Simulation summary

We ran DFT-HSE06 on interstitial Na in HfSiO4 [I41/amd] and found that its d_min(Na–O), q = +1 is 2.00 Å.
We ran DD-RSH-CAM on an interstitial Na atom (Na_i) in HfZrO4 [#4] (alloy with ordered site occupancies) (remark: this charge state isn't settled) and found that its d_min(Na–O), q = +1 is 1.99 Å and its d_min(Na–O), q = -1 is 2.03 Å.
We ran DD-RSH-CAM on interstitial Na in monoclinic HfO2 [P21/c] and found that its d_min(Na–O), q = +1 is 2.02 Å and its d_min(Na–O), q = 0 is 2.03 Å.
When an interstitial Na atom (Na_i) in anatase TiO2 is calculated with DD-RSH-CAM, the d_min(Na–O), q = +1 is 2.05 Å.
When Na on Si's site in Si2ON2 [Cmc21] is calculated with DFT-HSE06 (remark: this charge state isn't settled), the d_min(Na–O), q = -2 is 2.05 Å, the Na displacement from the ideal lattice site, charge state -2 is 1.81 Å, the d_min(Na–O), q = -3 is 2.00 Å and the Na displacement from the ideal lattice site, charge state -3 is 0.33 Å.
We ran DFT-HSE06 on Na incorporated on the Al sublattice (Na_Al) in MgAl2O4 spinel [#227] (remark: this charge state isn't settled) and found that its d_min(Na–O), q = +2 is 2.14 Å, its Na displacement from the ideal lattice site, charge state +2 is 0.00 Å, its d_min(Na–O), q = -1 is 2.15 Å, its Na displacement from the ideal lattice site, charge state -1 is 0.04 Å, its d_min(Na–O), q = -2 is 2.18 Å and its Na displacement from the ideal lattice site, charge state -2 is 0.00 Å.
When Na incorporated on the Pb sublattice (Na_Pb) in tetragonal PbTiO3 is calculated with DFT-HSE06, the d_min(Na–O), q = -1 is 2.42 Å and the Na displacement from the ideal lattice site, charge state -1 is 0.14 Å.
We ran DFT-HSE06 on Na incorporated on the Ta sublattice (Na_Ta) in ferroelectric LiTaO3 (remark: this charge state isn't settled) and found that its d_min(Na–O), q = +4 is 2.16 Å, its Na displacement from the ideal lattice site, charge state +4 is 0.78 Å, its d_min(Na–O), q = +3 is 2.09 Å, its Na displacement from the ideal lattice site, charge state +3 is 0.77 Å, its d_min(Na–O), q = -1 is 2.07 Å and its Na displacement from the ideal lattice site, charge state -1 is 0.42 Å.
We ran DFT-HSE06 on an interstitial Na atom (Na_i) in A-type La2O3 (remark: this charge state isn't settled) and found that its d_min(Na–O), q = 0 is 2.35 Å and its d_min(Na–O), q = -1 is 2.33 Å.
We ran DD-RSH-CAM on Na incorporated on the Zn sublattice (Na_Zn) in ZnInGaO4 [#160] and found that its d_min(Na–O), q = +1 is 2.06 Å, its Na displacement from the ideal lattice site, charge state +1 is 0.44 Å, its d_min(Na–O), q = 0 is 2.15 Å, its Na displacement from the ideal lattice site, charge state 0 is 0.08 Å, its d_min(Na–O), q = -1 is 2.17 Å and its Na displacement from the ideal lattice site, charge state -1 is 0.04 Å.
We ran DFT-HSE06 on Na incorporated on the Sr sublattice (Na_Sr) in cubic SrTiO3 and found that its d_min(Na–O), q = +1 is 2.27 Å, its Na displacement from the ideal lattice site, charge state +1 is 0.26 Å, its d_min(Na–O), q = -1 is 2.66 Å and its Na displacement from the ideal lattice site, charge state -1 is 0.03 Å.
When Na incorporated on the Ce sublattice (Na_Ce) in cubic CeO2 is calculated with DFT-r2SCAN, the d_min(Na–O), q = +1 is 2.21 Å, the Na displacement from the ideal lattice site, charge state +1 is 0.49 Å, the d_min(Na–O), q = 0 is 2.25 Å, the Na displacement from the ideal lattice site, charge state 0 is 0.38 Å, the d_min(Na–O), q = -3 is 2.49 Å and the Na displacement from the ideal lattice site, charge state -3 is 0.00 Å.
We ran DFT-r2SCAN on an interstitial Na atom (Na_i) in B-Nb2O5 [#15] and found that its d_min(Na–O), q = +1 is 2.05 Å and its d_min(Na–O), q = 0 is 2.05 Å.
We ran DD-RSH-CAM on an interstitial Na atom (Na_i) in WO3 [#14] and found that its d_min(Na–O), q = +1 is 2.39 Å and its d_min(Na–O), q = 0 is 2.39 Å.
When an interstitial Na atom (Na_i) in α-quartz SiO2 [#154] is calculated with DFT-HSE06, the d_min(Na–O), q = +1 is 2.18 Å and the d_min(Na–O), q = 0 is 2.15 Å.
When Na on Ga's site in beta-Ga2O3 [C2/m] (on the 4i site with 6 O neighbours at a mean 1.99 Å) is calculated with DFT-HSE06, the d_min(Na–O), q = -2 is 2.11 Å and the Na displacement from the ideal lattice site, charge state -2 is 0.03 Å.
We ran DFT-HSE06 on Na incorporated on the Zr sublattice (Na_Zr) in ZrO2 [#29] (remark: this charge state isn't settled) and found that its d_min(Na–O), q = +1 is 2.17 Å, its Na displacement from the ideal lattice site, charge state +1 is 0.34 Å, its d_min(Na–O), q = 0 is 2.08 Å, its Na displacement from the ideal lattice site, charge state 0 is 0.30 Å, its d_min(Na–O), q = -1 is 2.08 Å and its Na displacement from the ideal lattice site, charge state -1 is 0.24 Å.
We ran DFT-r2SCAN on Na incorporated on the Te sublattice (Na_Te) in alpha-TeO2 [#92] (remark: this charge state isn't settled) and found that its d_min(Na–O), q = +1 is 2.25 Å, its Na displacement from the ideal lattice site, charge state +1 is 0.29 Å, its d_min(Na–O), q = -1 is 2.23 Å, its Na displacement from the ideal lattice site, charge state -1 is 0.18 Å, its d_min(Na–O), q = -3 is 2.23 Å and its Na displacement from the ideal lattice site, charge state -3 is 0.18 Å.
We ran DFT-HSE06 on an interstitial Na atom (Na_i) in tetragonal perovskite BaTiO3 (remark: the perfect host is probably unstable at 0 K) and found that its d_min(Na–O), q = +1 is 2.06 Å.
We ran DFT-r2SCAN on Na incorporated on the Ge sublattice (Na_Ge) in α-quartz GeO2 (remark: this charge state isn't settled) and found that its d_min(Na–O), q = +3 is 2.18 Å, its Na displacement from the ideal lattice site, charge state +3 is 2.29 Å, its d_min(Na–O), q = +2 is 2.16 Å, its Na displacement from the ideal lattice site, charge state +2 is 2.05 Å, its d_min(Na–O), q = -1 is 2.34 Å and its Na displacement from the ideal lattice site, charge state -1 is 1.25 Å.